[rVV10] Mn3CrTe8 (space group R-3m): lattice constant a = 7.712 Å, lattice constant c = 19.10 Å, density = 6.267 g/cm³, mean distance to the nearest neighbour = 2.713 Å, mean spacing of the layers = 6.367 Å
[MACE-MPA-0 (machine-learned potential)] Tl3NaBr4 (space group Cmmm): formation energy = -1.17 eV per atom
[HSEsol] TiAlN (space group I-4m2): calculated band gap = 0.00 eV
[r2SCAN] ScGeTe3, Se_Te (next to 3 Ge and 3 Sc) in a sheet, 1 in 12: work function = 5.47 eV
[LDA] Sc5SbSe5 (space group C2/m), (100) surface plane, 11.5 Å film (remark: doubtful: it includes the strain energy of another functional's geometry): surface energy = 1.48 J/m²
[DD-RSH-CAM] BiGaO3 (space group P-1), neutral O interstitial, 30-atom cell: calculated widest gap near the Fermi level = 3.917 eV, calculated gap between filled and empty levels = 3.917 eV
[HISS] Ge3AsP2 (space group C2/m), In substituting for Ge (next to 1 Ge and 3 P), 1 in 18 (remark: doubtful): net spin moment of the cell = 1 μB
[PBEsol] VK2Cl3F (space group Immm), (010) surface plane, 12.2 Å film (remark: not the ground state): work function = 2.77 eV
[optB88-vdW] In3Al2N2P3 (space group R3m), (11-20) surface, 3.8 Å film: electron affinity = 3.77 eV
[PBEsol] rhombohedral TiBaO3, Rb_Ba, 1 in 9: largest spin moment on one atom = 0.039 μB
[HSE06] Zr3CAs (space group Cmcm), (110) surface plane, 10.0 Å film: work function = 3.39 eV
[AM05] InTi3 (space group Fm-3m), (110) surface plane, 4.6 Å film (remark: doubtful: the cells may differ in a second way, such as a distortion that only some of them made, so their differences needn't come from the stated change): density of states within about 0.2 eV of the Fermi level = 1.485 states/eV per atom, largest spin moment on one atom = 0.001 μB